Calculated properties

SbTaC₂, nanosheet by DFT-PBEsol (remark: doubtful) → valence band maximum below the vacuum level 6.17 eV
BiOBr, nanosheet by DFT-HSE06 → valence band maximum below the vacuum level 7.89 eV
ordered GeS₀.₅Se₀.₅, nanosheet, in-plane ε_xx = ε_yy = +2.4% by DFT-PBE → valence band maximum below the vacuum level 5.02 eV
HfW2S3Se3, sheet, +1.5% biaxial strain in its plane by DFT-r2SCAN (remark: doubtful) → valence band maximum below the vacuum level 5.89 eV
In3GaSe4, sheet, +1.2% uniaxial strain in its plane, at right angles to a shortest lattice vector by DFT-PBE (remark: doubtful) → valence band maximum below the vacuum level 5.93 eV
SnPt₂SSe₅, nanosheet, +1% in-plane uniaxial strain perpendicular to the shortest lattice vector, other dimensions fixed by DFT-PBEsol (remark: doubtful) → valence band maximum below the vacuum level 5.59 eV
PdTa₂S₅, nanosheet, at the lattice parameters of PdTa₂Se₅ by DFT-PBEsol → valence band maximum below the vacuum level 5.58 eV
ScGe₂SbS₅, nanosheet, in-plane ε_xx = ε_yy = -2% by DFT-HSE06 (remark: doubtful) → valence band maximum below the vacuum level 6.40 eV
Ga₆TeSe₃S₂, nanosheet by DFT-PBEsol (remark: doubtful) → valence band maximum below the vacuum level 5.93 eV
Sb₂Te₃, nanosheet by DFT-PBE → valence band maximum below the vacuum level 5.02 eV
WSSe, sheet by DFT-PBEsol → valence band maximum below the vacuum level 5.38 eV
BiSbTe3, sheet by DFT-PBEsol (remark: doubtful) → valence band maximum below the vacuum level 4.25 eV
ordered WS₀.₅Se₁.₅, nanosheet, uniaxial strain ε_yy = +2%, y in-plane and ⊥ shortest lattice vector by DFT-r2SCAN (remark: doubtful) → valence band maximum below the vacuum level 5.33 eV
ordered InSe₀.₅S₀.₅, nanosheet, in-plane ε_xx = ε_yy = -1.2% by DFT-PBEsol (remark: doubtful) → valence band maximum below the vacuum level 6.30 eV
ordered W₀.₅Mo₀.₅Se₁.₅Te₀.₅, nanosheet, uniaxial strain ε_xx = -1.5%, x ∥ shortest lattice vector by DFT-PBE (remark: doubtful) → valence band maximum below the vacuum level 5.20 eV
Bi₂S₃, nanosheet by PBE+D4 → valence band maximum below the vacuum level 6.03 eV